We ran r2SCAN+rVV10 on triclinic GeOSn (P-1) and found that its magnetization M is 0.0 Bohr magnetons per atom.

We ran r2SCAN+U on monoclinic O12Ti7Y (C2/c) (remark: the magnetic order is undecided) and found that its magnetization M is 0.3 Bohr magnetons per atom.

We ran r²SCAN on tetragonal GeNbO6Sc (P4_2nm) and found that its magnetization M is 0.0 Bohr magnetons per atom.

We ran r²SCAN on orthorhombic HfScSi (Amm2) (remark: the magnetic order is undecided) and found that its magnetization M is 0.1 Bohr magnetons per atom.

We ran r²SCAN on VWSi2 (Pmma) (remark: the magnetic order is undecided) and found that its magnetization M is 0.1 Bohr magnetons per atom.

When cubic Cl3CsIn (Fm-3m) is calculated with HSEsol, the magnetization M is 0.0 Bohr magnetons per atom.

We ran r²SCAN on orthorhombic O6SiTi2 (P222) and found that its magnetization M is 0.0 Bohr magnetons per atom.

We ran r²SCAN on tetragonal KTa10Te10W40 (I4/m) and found that its magnetization M is 0.0 Bohr magnetons per atom.

When Mg5VO6 (C2/m) is calculated with r2SCAN+U, the magnetization M is 0.0 Bohr magnetons per atom.

When orthorhombic Ca3GaLaSb4 (Cmcm) is calculated with r²SCAN, the magnetization M is 0.0 Bohr magnetons per atom.

When trigonal B9N9Sb2 (P321) is calculated with r2SCAN+rVV10, the magnetization M is 0.0 Bohr magnetons per atom.

When Au2Al3Si5 (P3) is calculated with r²SCAN, the magnetization M is 0.0 Bohr magnetons per atom.

We ran r2SCAN+U on Ni2Fe3GaO8 (R3m) and found that its magnetization M is 1.1 Bohr magnetons per atom.

We ran r2SCAN+rVV10 on AlZrMoS5 (P3) and found that its magnetization M is 0.0 Bohr magnetons per atom.

We ran r2SCAN+rVV10 on tetragonal Al2CaTe4 (P4/nbm) and found that its magnetization M is 0.0 Bohr magnetons per atom.

We ran r2SCAN+rVV10 on orthorhombic Au3LaS3 (Fddd) and found that its magnetization M is 0.0 Bohr magnetons per atom.